Simulation summary

r²SCAN gives monoclinic Ir₂Pt₃Ti₄ [No. 12] a mean Bader atomic volume of titanium of 9.3 Å³, a mean Bader atomic volume of iridium of 20.0 Å³ and a mean Bader atomic volume of platinum of 19.7 Å³.
r²SCAN gives monoclinic N₆Sc₅Zr [No. 12] a mean Bader atomic volume of scandium of 8.8 Å³, a mean Bader atomic volume of zirconium of 10.8 Å³ and a mean Bader atomic volume of nitrogen of 13.8 Å³.
r²SCAN predicts that monoclinic La₄S₂₂Y₁₁ [No. 12] has a mean Bader atomic volume of lanthanum of 20.9 Å³, a mean Bader atomic volume of yttrium of 14.6 Å³ and a mean Bader atomic volume of sulfur of 29.8 Å³.
r²SCAN gives LaTaSn [P4/nmm] a mean Bader atomic volume of lanthanum of 26.6 Å³, a mean Bader atomic volume of tantalum of 21.2 Å³ and a mean Bader atomic volume of tin of 31.6 Å³.
r2SCAN+U predicts that monoclinic BCu₂H₂LiO₁₀P₂ [No. 15] has a mean Bader atomic volume of lithium of 3.1 Å³, a mean Bader atomic volume of copper of 9.6 Å³, a mean Bader atomic volume of hydrogen of 2.2 Å³, a mean Bader atomic volume of boron of 1.1 Å³, a mean Bader atomic volume of phosphorus of 2.8 Å³ and a mean Bader atomic volume of oxygen of 14.0 Å³.
r2SCAN+rVV10 gives monoclinic C₁₄H₈ClCrHgNO₃ [No. 4] a mean Bader atomic volume of chlorine of 32.3 Å³.
r²SCAN gives Ba7Au4P [Cm] a mean Bader atomic volume of barium of 34.6 Å³, a mean Bader atomic volume of gold of 49.1 Å³ and a mean Bader atomic volume of phosphorus of 44.1 Å³.
r2SCAN+U+rVV10 predicts that trigonal AgCl₆CsMn [No. 149] has a mean Bader atomic volume of cesium of 39.0 Å³, a mean Bader atomic volume of silver of 15.3 Å³, a mean Bader atomic volume of manganese of 10.4 Å³ and a mean Bader atomic volume of chlorine of 31.4 Å³.
r²SCAN predicts that monoclinic K₃NaSn₂Zn₂ [No. 6] has a mean Bader atomic volume of potassium of 25.0 Å³, a mean Bader atomic volume of sodium of 13.7 Å³, a mean Bader atomic volume of zinc of 31.7 Å³ and a mean Bader atomic volume of tin of 57.1 Å³.
r²SCAN predicts that rhombohedral Ge₃Sc₈SeTe₄ [No. 166] has a mean Bader atomic volume of scandium of 12.0 Å³, a mean Bader atomic volume of germanium of 32.1 Å³, a mean Bader atomic volume of tellurium of 37.2 Å³ and a mean Bader atomic volume of selenium of 30.7 Å³.
r²SCAN gives orthorhombic GeKNO [No. 29] a mean Bader atomic volume of potassium of 19.1 Å³, a mean Bader atomic volume of germanium of 8.6 Å³, a mean Bader atomic volume of oxygen of 17.9 Å³ and a mean Bader atomic volume of nitrogen of 15.0 Å³.
r2SCAN+rVV10 gives monoclinic Br₅K₂Tl₃ [No. 12] a mean Bader atomic volume of potassium of 22.4 Å³, a mean Bader atomic volume of thallium of 33.5 Å³ and a mean Bader atomic volume of bromine of 41.2 Å³.
r2SCAN+rVV10 predicts that hexagonal BaCuSb [No. 194] has a mean Bader atomic volume of barium of 27.9 Å³, a mean Bader atomic volume of copper of 20.6 Å³ and a mean Bader atomic volume of antimony of 37.6 Å³.
r²SCAN predicts that CeMgTcN3 [P21/m] has a mean Bader atomic volume of cerium of 15.6 Å³, a mean Bader atomic volume of magnesium of 5.0 Å³, a mean Bader atomic volume of technetium of 12.8 Å³ and a mean Bader atomic volume of nitrogen of 13.1 Å³.
r²SCAN predicts that hexagonal As₃Ge₃Y₁₀ [No. 189] has a mean Bader atomic volume of yttrium of 18.4 Å³, a mean Bader atomic volume of germanium of 34.1 Å³ and a mean Bader atomic volume of arsenic of 32.8 Å³.
r2SCAN+U gives monoclinic CaMn₃O₆ [No. 14] a mean Bader atomic volume of calcium of 11.4 Å³, a mean Bader atomic volume of manganese of 7.6 Å³ and a mean Bader atomic volume of oxygen of 12.4 Å³.
r²SCAN predicts that monoclinic C₅NSc₁₂ [No. 12] has a mean Bader atomic volume of scandium of 16.3 Å³, a mean Bader atomic volume of carbon of 19.1 Å³ and a mean Bader atomic volume of nitrogen of 15.6 Å³.
r2SCAN+rVV10 predicts that rhombohedral Ag₃As₂K₃ [No. 166] has a mean Bader atomic volume of potassium of 22.2 Å³, a mean Bader atomic volume of silver of 25.2 Å³ and a mean Bader atomic volume of arsenic of 36.3 Å³.
r2SCAN+rVV10 gives triclinic (C₄H₆O₂N₂)(C₄H₄O₄) [No. 2] a mean Bader atomic volume of carbon of 7.2 Å³, a mean Bader atomic volume of hydrogen of 4.0 Å³, a mean Bader atomic volume of oxygen of 16.5 Å³ and a mean Bader atomic volume of nitrogen of 13.1 Å³.
r²SCAN gives tetragonal Au₂Cu₅Ge [No. 139] a mean Bader atomic volume of copper of 11.3 Å³, a mean Bader atomic volume of gold of 18.2 Å³ and a mean Bader atomic volume of germanium of 14.8 Å³.
r²SCAN predicts that SmMg2Cu9 [P63/mmc] has a mean Bader atomic volume of samarium of 17.7 Å³, a mean Bader atomic volume of magnesium of 6.3 Å³ and a mean Bader atomic volume of copper of 15.8 Å³.
r²SCAN gives Ti2Pd2Cu2InAl [P-4m2] a mean Bader atomic volume of titanium of 10.3 Å³, a mean Bader atomic volume of palladium of 21.3 Å³, a mean Bader atomic volume of copper of 15.4 Å³, a mean Bader atomic volume of indium of 17.7 Å³ and a mean Bader atomic volume of aluminum of 8.1 Å³.
r2SCAN+rVV10 predicts that In3BrCl5 [Cmmm] has a mean Bader atomic volume of indium of 22.0 Å³, a mean Bader atomic volume of bromine of 38.8 Å³ and a mean Bader atomic volume of chlorine of 32.2 Å³.
r2SCAN+rVV10 predicts that FrCuNpTe3 [Cmcm] has a mean Bader atomic volume of francium of 43.1 Å³, a mean Bader atomic volume of copper of 16.5 Å³, a mean Bader atomic volume of neptunium of 21.8 Å³ and a mean Bader atomic volume of tellurium of 43.7 Å³.